Calculated properties

Ca4LaGa5 [P4/mmm, #123] was studied in DFT-r2SCAN, where its permittivity at 633 nm (ε1) equals -11 and its permittivity at 633 nm (ε2) equals 17. Within DFT-r2SCAN, Y2Sc [R3m, #160] is found to have a permittivity at 633 nm (ε1) of -2.4 and a permittivity at 633 nm (ε2) of 19. Within DFT-r2SCAN, MoZnAl2 [I4/mmm, #139] is found to have a permittivity at 633 nm (ε1) of 26 and a permittivity at 633 nm (ε2) of 10. Within DFT-r2SCAN, Hf2PdSi2 [Immm, #71] is found to have a permittivity at 633 nm (ε1) of 1.5 and a permittivity at 633 nm (ε2) of 16. Within DFT-r2SCAN, Mg3Ag2Zn3 [Pmmm, #47] is found to have a permittivity at 633 nm (ε1) of -27 and a permittivity at 633 nm (ε2) of 25. Within r2SCAN+rVV10, In6SnBi2 [C2/m, #12] is found to have a permittivity at 633 nm (ε1) of -31 and a permittivity at 633 nm (ε2) of 26. TiMoGe4 [Cmmm, #65] was studied in DFT-r2SCAN, where its permittivity at 633 nm (ε1) equals 6.0 and its permittivity at 633 nm (ε2) equals 26. Within DFT-r2SCAN, Ti4PN2S [P-6m2, #187] is found to have a permittivity at 633 nm (ε1) of -3.2 and a permittivity at 633 nm (ε2) of 19.